First-principles data

At the HSEsol level, tetragonal ordered Zr0.5Ti0.5Pd (110) (P4/mmm) (13.0 Å film) shows a calculated electronic band gap of 0.00 eV.

According to r2SCAN+D3(BJ), iridium substituting for palladium in tetragonal TiPd2 (I4/mmm) (1 in 18) has a DOS near E_F (about ±0.4 eV) of 0.613 states/eV per atom.

According to HSE12s, tetragonal RuCu2Al3 (101) (P4/mmm) (14.2 Å film) has a calculated electronic band gap of 0.00 eV.

At the hybrid DFT (HSE06) level, neutral interstitial oxygen in rhombohedral Cd3Zn4S4Se3 (R3m) (42-atom cell) shows a calculated largest energy gap near the Fermi level of 1.900 eV and a calculated energy separation between the highest filled and lowest empty states of 1.900 eV.

At the PET-OMat-S (machine-learned potential) level, iron substituting for copper in hexagonal TiCu2Al (P63/mmc) (1 in 16) shows an energy of substitution of -0.15 eV.

At the DFT (r2SCAN) level, Br substituting for Te in Ca2TeCl2 (P-3m1) (1 in 6) shows an energy of substitution of 0.95 eV.

According to DFT (r2SCAN), the (10-10) surface of Mg3Ru2PtSn3 (P-62m) (6.5 Å film) has a surface energy of 1.27 J m-2.

According to rev-vdW-DF2, Bi substituting for Ta in TiTaSn4 (I4/mcm) (1 in 4) (remark: doubtful: it includes the strain energy of another functional's geometry) has an energy of substitution of 1.07 eV.